Computed values

## amorphous-phase InGaZnO4, O atom (bonded to 2 In and 2 Zn; 2.74 Å from the defect) at an O vacancy holding one H (charge -1; as H on metal; the missing O was bonded to 3 In and 1 Zn; nearest metals In at 1.7 Å, Zn at 1.7 Å, In at 2.1 Å, In at 2.5 Å and Ga at 3.6 Å)
r2SCAN results
remark: not checked against measurements; a learned potential made the glass; it may ionize in a larger cell; metals trap two of the electrons, and in HSE06 such forms are almost never as stable as charge +1; without the cell's charged background, about 0.2 eV higher per unit of positive charge; with the core hole its sign may differ
initial-state O 1s core-level binding energy shift relative to the O average in the defect-free film: 0.19 eV
O 1s binding energy shift without final-state effects, relative to the same atom in the absence of the defect: -0.17 eV

## amorphous In-Ga-Zn oxide (In:Ga:Zn = 3:2:1), O atom (bonded to 2 Ga and 1 Zn; 2.56 Å from the defect) at interstitial H (charge -1; as H on metal; nearest metals Zn at 1.7 Å, Zn at 1.8 Å, Ga at 3.1 Å, Zn at 3.1 Å and Ga at 3.2 Å)
r2SCAN results
remark: not checked against measurements; a learned potential made the glass; usually not the lowest form at this charge; without the cell's charged background, about 0.2 eV higher per unit of positive charge; with the core hole its sign may differ
initial-state O 1s core-level binding energy shift relative to the O average in the defect-free film: -0.27 eV
O 1s binding energy shift without final-state effects, relative to the same atom in the absence of the defect: -0.36 eV

## amorphous oxide with a metal composition of In:Ga:Zn = 1:3:6, O atom (bonded to 4 Zn; 2.61 Å from the defect) at an O vacancy holding two H (charge 0; as two H on metals; the missing O was bonded to 4 Zn; nearest metals Zn at 1.8 Å, Zn at 2.1 Å, Zn at 2.4 Å, Zn at 2.8 Å and Ga at 3.4 Å)
r2SCAN results
remark: not checked against measurements; a learned potential made the glass; with the core hole its sign may differ
initial-state O 1s core-level binding energy shift relative to the O average in the defect-free film: -0.48 eV
O 1s binding energy shift without final-state effects, relative to the same atom in the absence of the defect: -0.26 eV

## amorphous InGaO_x (In/Ga = 2/1), O atom (bonded to 4 In; 3.46 Å from the defect) at interstitial H (charge -1; as a hydroxyl; nearest metals In at 2.4 Å, Ga at 2.4 Å, In at 2.6 Å, In at 2.6 Å and In at 3.1 Å)
r2SCAN results
remark: not checked against measurements; a learned potential made the glass; metals trap two of the electrons, and in HSE06 such forms are almost never as stable as charge +1; includes a lasting rearrangement of the glass; without the cell's charged background, about 0.2 eV higher per unit of positive charge; with the core hole its sign may differ
initial-state O 1s core-level binding energy shift relative to the O average in the defect-free film: -0.11 eV
O 1s binding energy shift without final-state effects, relative to the same atom in the absence of the defect: 0.15 eV